Computed values

Ca2GaBiAs (P21/m, No. 11) was studied in r²SCAN+rVV10, where its interband ε2 at 0.5 eV equals 3.1, its interband ε2 at 0.75 eV equals 3.5, its interband ε2 at 1 eV equals 2.8, its interband ε2 at 1.25 eV equals 6.2, its interband ε2 at 1.5 eV equals 10 and its interband ε2 at 2 eV equals 11.
Within r²SCAN, MnNiCuAl (F-43m, No. 216) is found to have an interband ε2 at 0.5 eV of 20, an interband ε2 at 0.75 eV of 12, an interband ε2 at 1 eV of 15, an interband ε2 at 1.25 eV of 15, an interband ε2 at 1.5 eV of 7.5 and an interband ε2 at 2 eV of 9.9.
FeNiIr2 (I4/mmm, No. 139) was studied in r²SCAN, where its interband ε2 at 0.5 eV equals 151, its interband ε2 at 0.75 eV equals 110, its interband ε2 at 1 eV equals 93, its interband ε2 at 1.25 eV equals 64, its interband ε2 at 1.5 eV equals 51 and its interband ε2 at 2 eV equals 39.
Mg2Ru5AlP2 (P4/mbm, No. 127) was studied in r²SCAN, where its interband ε2 at 0.5 eV equals 69, its interband ε2 at 0.75 eV equals 26, its interband ε2 at 1 eV equals 19, its interband ε2 at 1.25 eV equals 16, its interband ε2 at 1.5 eV equals 14 and its interband ε2 at 2 eV equals 13.